{"formula": "Ga-Zn-O in the amorphous phase (Ga:Zn at. ratio 2:1)", "case": "O atom (of a hydroxyl; neighbours Ga at 1.84 Å (which has 4 O), Zn at 2.00 Å (4 O); H at 0.973 Å; 0.97 Å from the defect) at interstitial H (charge +1; as a hydroxyl; nearest metals Ga at 2.5 Å, Zn at 2.6 Å, Ga at 3.2 Å, Zn at 3.3 Å and Ga at 3.3 Å), broadening width 1 eV, energies corrected to reproduce the experimental peak in ZnO", "xc": "LAK with a full core hole on r2SCAN geometries", "remark": "such values missed their lab check; a learned potential made the glass; includes a lasting rearrangement of the glass", "O K-edge XANES onset energy at σ = 0.25 Mb [eV]": 533.91, "normalized first moment of the O K-edge XAS spectrum over 528–548 eV [eV]": 539.35, "O K-edge absorption peak energy (single peak) [eV]": 537.5}
{"formula": "bare (110)-oriented tungsten surface", "case": "C atom (bonded to H and 2 C, and to 2 W of the surface) of intact adsorbed RuCp2, 0.88 nm⁻² coverage", "xc": "r2SCAN ΔSCF on r2SCAN+rVV10 geometries", "remark": "not checked against measurements; partly dissociated, with a bond stretched by over 18%", "C 1s core-level shift relative to C bonded to H, 2 C and Ru in gas-phase RuCp2 (adsorbate-free surface's work function added) [eV]": -0.77, "initial-state part of the C 1s shift (relative to C bonded to H, 2 C and Ru in gaseous RuCp2, after adding the adsorbate-free surface's work function) [eV]": 1.93, "final-state (screening) part of the C 1s shift (relative to C bonded to H, 2 C and Ru in gaseous RuCp2, after adding the adsorbate-free surface's work function) [eV]": -2.70}